Computed values

CH3OH on acac-precovered Rh(111) (1.9 acac/nm²) (1.57 nm² cell, acac: acetylacetonate) was studied in RPBE//rev-vdW-DF2 (remark: the same calculation in rev-vdW-DF2 missed its lab check on clean surfaces), where its E_ads (negative if bound) equals -0.05 eV.